Computed values

Ga vacancy near the interface of Al2O3 on GaN(0001), d = 4.2 Å from interface 2 into GaN, (000-1) N-face of GaN abutting Al2O3, NN: 4 N
functional: HSE
remark: one site in one model; the defect moves or rebonds away from this site
net spin moment (charge state +3): 0.00 μB
shortest distance across the vacancy, N-N (charge state +3): 1.26 Å

low-density non-crystalline InGaZnO4 (mass density 5.24 g/cm³), Zn atom (bonded to 4 O; 3.16 Å from the defect) at an O vacancy holding one H (charge -1; as H on metal; the missing O was bonded to 1 In, 1 Ga and 1 Zn; nearest metals Ga at 1.8 Å, Zn at 2.1 Å, In at 2.3 Å, Zn at 2.9 Å and Zn at 3.2 Å)
functional: r²SCAN
remark: such values missed their lab check; a learned potential made the glass; it may ionize in a larger cell; metals trap two of the electrons, and in HSE06 such forms are almost never as stable as charge +1
quadrupole coupling C_Q of ⁶⁷Zn: 20.2 MHz
field-gradient asymmetry η: 0.36

formation of CH3CH(CH3)CH3* and TaCl4* from Ta(CH3CH(CH2)CH3)Cl4* and H* on the Al termination of Al3Ta(110)
functional: harmonic transition-state theory on r2SCAN+rVV10//rev-vdW-DF2
remark: the same calculation in rev-vdW-DF2 missed its lab check on barriers; the program warned about an electronic state
log10 of the backward rate constant in s⁻¹ (300 °C, per site at unit coverages): -3.5

amorphous In-Ga-Zn oxide (In:Ga:Zn = 5:1:6), O atom (neighbours Zn at 1.92 Å (which has 5 O), In at 2.04 Å (6 O), In at 2.09 Å (6 O); 3.72 Å from the defect) at interstitial H (charge -1; as H on metal; nearest metals Zn at 1.7 Å, Zn at 1.8 Å, In at 2.6 Å, In at 2.9 Å and Ga at 3.0 Å)
functional: LAK ΔSCF on r2SCAN geometries
remark: not checked against measurements; a learned potential made the glass; usually not the lowest form at this charge; without the cell's charged background, about 0.2 eV higher per unit of positive charge
core-level O 1s binding-energy shift (relative to its element's mean in the defect-free film): -0.29 eV

CHC adsorbed on Al-terminated θ-CuAl2(001), supercell area of 1.46 nm²
functional: r2SCAN+rVV10//rev-vdW-DF2
remark: not checked against measurements; the surface itself rearranges; the thin slab's top layer has slid
mean formation energy per adsorbate (5.5 per nm², against CH4(g) and H2(g)): 3.53 eV

process H2O + GeH(GeH3)2(SiH3) → GeH(OH)(GeH3)2 + SiH4 in the aqueous phase, undissociated species, c = 1 mol/L, pure H2O as implicit solvent only
functional: LC-ωPBE-D3(BJ)/SMD//B3LYP-D4
remark: checked against only a few measurements
Gibbs energy of reaction at 25 °C: 11.0 kJ/mol

amorphous InGaO_x (In/Ga = 2/1), Ga atom (bonded to 4 O; 2.35 Å from the defect) at interstitial H (charge -1; as a hydroxyl; nearest metals Ga at 2.3 Å, In at 2.6 Å, Ga at 2.7 Å, In at 3.0 Å and Ga at 3.5 Å)
functional: r²SCAN
remark: such values missed their lab check; a learned potential made the glass; it may ionize in a larger cell; metals trap two of the electrons, and in HSE06 such forms are almost never as stable as charge +1; includes a lasting rearrangement of the glass; the sign means little, as η is near 1
quadrupole coupling C_Q of ⁷¹Ga: -14.1 MHz
field-gradient asymmetry η: 0.95

isolated system of one neutral carbon atom and one neutral bromine atom, lowest potential curve found, separated-atom asymptote set to zero
functional: scalar-relativistic ωB97M-V
remark: not checked against measurements
interaction energy (0.125 Å apart): 9937.1 eV
interaction energy (0.15 Å apart): 7158.9 eV
interaction energy (0.2 Å apart): 4100.6 eV
interaction energy (0.25 Å apart): 2613.9 eV
interaction energy (0.3 Å apart): 1791.7 eV
interaction energy (0.35 Å apart): 1245.8 eV

amorphous form of Ga2O3, O atom (bonded to 3 Ga; 3.95 Å from the defect) at interstitial H (charge -1; as H on metal; nearest metals Ga at 1.5 Å, Ga at 1.9 Å, Ga at 2.9 Å, Ga at 3.2 Å and Ga at 3.3 Å)
functional: LAK on r2SCAN geometries
remark: such values missed their lab check; a learned potential made the glass; usually not the lowest form at this charge
quadrupole coupling C_Q of ¹⁷O: 5.60 MHz

4H-SiC (P63mc), Mg on Si's site next to a vacancy of Si, 4H polytype, charge +1, spin 3/2, on the quasi-cubic site of Si and the quasi-cubic site of Si, about C1 symmetry, nucleus: C with 3 Si at 1.84 to 1.86 Å, with the most spin, mean of 2 alike
functional: r2SCAN on HSE06 geometries
remark: a state with opposed spins is lower; the ground state is unsure; in a test radical the isotropic part was over 25% off the all-electron value
isotropic ¹³C hyperfine coupling a: 53.1 MHz
axial ¹³C hyperfine coupling b (A∥ = a + 2b): 21.3 MHz

solid Ga(C3H9OP)Cl3 (C3H9OP has SMILES CP(C)(C)=O), molecular crystal, space group Cc, 2 formula units per primitive cell
functional: PBE0-D4//rev-vdW-DF2
remark: the same calculation in rev-vdW-DF2 missed its lab check on differences between like compounds; melting and decomposition are ignored; this method overstates metal-organics' vapor pressures, on average over tenfold
log10 of the vapor pressure in Pa (25 °C): -6.0
log10 of the vapor pressure in Pa (125 °C): -0.6
log10 of the vapor pressure in Pa (175 °C): 1.2
log10 of the vapor pressure in Pa (225 °C): 2.6
sublimation temperature at a vapor pressure of 1 Torr: 479 K

SiF3 adsorbed on Ir(211) with an Si precoverage of 16.4 nm⁻², supercell area of 1.09 nm²
functional: RPBE//rev-vdW-DF2
remark: the same calculation in rev-vdW-DF2 missed its lab check on clean surfaces; the surface itself rearranges; the layer rearranges into a lower form than its reference; the layer is metastable
formation energy (against HF(g), SiH4(g) and H2(g)): -3.80 eV
change in adsorption energy from the clean surface (positive if weaker): 0.58 eV

substrate-free HfO2 film 6 cation layers thick, cut parallel to the (100) plane of the antipolar Pbca crystal, Miller indices refer to a 10.0 × 5.2 × 5.0 Å cell, 2 O per 26 Å² cell on each surface replaced by 2 F each
functional: r2SCAN+rVV10
remark: not checked against measurements; the k-mesh can miss a band edge
electron affinity (from the bulk band edge, mean of both faces): 2.97 eV

Ga9 Lu3 Pd2 (Immm, No. 71), crystal structure from r²SCAN, cell edges a, b, c in order of increasing length
functional: r2SCAN+SOC
ballistic conductance per area (across the (001) plane): 0.174 ×10¹⁵ S/m²
ballistic conductance per area (across the (100) plane): 0.225 ×10¹⁵ S/m²
ballistic conductance per area (across the (010) plane): 0.194 ×10¹⁵ S/m²
ballistic conductance per area (across the (110) plane): 0.231 ×10¹⁵ S/m²
ballistic conductance per area (across the (101) plane): 0.220 ×10¹⁵ S/m²
ballistic conductance per area (across the (011) plane): 0.205 ×10¹⁵ S/m²

dissociative electron attachment to gas-phase TiOBr yielding TiBr⁻ + O
functional: B2GP-PLYP-D3(BJ)//ωB97X-D3(BJ)
remark: not checked against measurements
thermochemical threshold energy at 0 K: 6.00 eV

rutile-structured TiO2 with Ti-site Ge substitution (6 in 8 f.u.), orthorhombic Imm2, single SQS, no external stress, in the ideal rutile basis with b ≥ a
functional: GGA-PBEsol
remark: not checked against measurements
lattice constant a: 4.467 Å
lattice constant b: 4.467 Å
lattice constant c: 2.908 Å
volume per formula unit: 29.01 Å³

fluorine on the nitrogen site in freestanding monolayer h-BN
functional: rev-vdW-DF2
remark: depends on the cell's size; a lower bound, as the guest's own compounds aren't counted; not checked against measurements
formation energy when neutral (B-rich, with F from F2 gas): -0.48 eV
formation energy when neutral (N-rich, with F from F2 gas): 2.07 eV

2-atom Rh cluster on TiN(111), with a full layer of O in the places of the next N, and H on one O in three
functional: r2SCAN+rVV10
remark: an idealized termination; this method missed its lab check; reactions weren't searched for, so a lower one may exist
energy of a form that breaks surface bonds, relative to the lowest intact form: -2.60 eV

Ta(NH)Cl4* → Ta(HCl)NCl3* on the N-terminated ε-TaN(10-11) surface
functional: harmonic transition-state theory on RPBE//rev-vdW-DF2
remark: a bond is so stretched that an adsorbate may be little more than its pieces; the barrier may be too low, as DFT didn't follow the whole path; the barrier may be far too high, as the path may not begin at the reactant's lowest pose
log10 of the forward rate constant in s⁻¹ (200 °C): -10.2
log10 of the forward rate constant in s⁻¹ (300 °C): -6.0
log10 of the forward rate constant in s⁻¹ (400 °C): -3.1

amorphous mixed oxide of indium, gallium and zinc in the atomic proportions 2:1:1, Ga atom (bonded to 4 O; 2.47 Å from the defect) at an O vacancy holding two H (charge 0; as two H on metals; the missing O was bonded to 1 In, 1 Ga and 2 Zn; nearest metals In at 1.9 Å, Ga at 2.0 Å, Zn at 2.1 Å, Zn at 2.2 Å and Zn at 3.6 Å)
functional: r²SCAN
remark: not checked against measurements; a learned potential made the glass; with the core hole its sign may differ
initial-state Ga 1s binding-energy shift (relative to its element's mean in the defect-free film): 0.20 eV
initial-state Ga 1s binding-energy shift (relative to the same atom without the defect): 0.30 eV

bixbyite In2O3, indium vacancy defect, charge +1, spin 1, on the In site with 6 O at a mean 2.19 Å, about C1 symmetry, nucleus: In with 6 O at 2.07 to 2.29 Å, 2.29 Å from the atom with the most spin
functional: PBEsol on HSE06 geometries
remark: a lower, rearranged state exists; the state is in doubt; the sign means little, as η is near 1
quadrupole coupling eQVzz/h of ¹¹⁵In: 144 MHz

β-Si3N4(0001) with 6.0 NH2 and 6.0 NH per nm², Si atom (in Cl4Si2; bonded to 3 Cl and Si, and to N of the surface) of the adsorbed product of the step N-H* + N-Si(SiCl3)Cl2* → (N)2Si(SiCl3)Cl* + HCl (earlier: Si2Cl6 binds at N-H and loses Cl as HCl; SiCl3 = trichlorosilyl), coverage 0.67 per nm²
functional: PBEsol ΔSCF on r2SCAN+rVV10 geometries
remark: not checked against measurements; the product may have lower forms
core-level Si 2p3/2 binding-energy shift (relative to Si bonded to 3 Cl and Si in gaseous Si2Cl6): -3.13 eV

substitutional C on one Si site 1.5 Å below the Si-terminated IrSi(011) surface, unit cell with b < a < c
functional: r2SCAN+rVV10 on rescaled rev-vdW-DF2 geometries
remark: the same calculation in rev-vdW-DF2 missed its lab check on pure metals
substitution energy (C taken from gaseous CH4 minus 2 H2, Si returned to solid Si): 5.07 eV
segregation energy (from the like site 4.5 Å deep, negative if this site is favored): -0.36 eV

a shorted capacitor of tetragonal (P4mm) PbTiO3 (001) between Pt(001) electrodes, 17 cation planes thick, ending in PbO, at -1% biaxial strain, fcc Pt strained to fit the film, abrupt single-domain model
functional: r2SCAN+rVV10
remark: the same calculation in HSE06 missed its lab check
electron barrier (interface that the polarization points away from): 1.40 eV
electron barrier (interface that the polarization points toward): 0.97 eV
hole barrier (interface that the polarization points away from): 0.65 eV
hole barrier (interface that the polarization points toward): 1.08 eV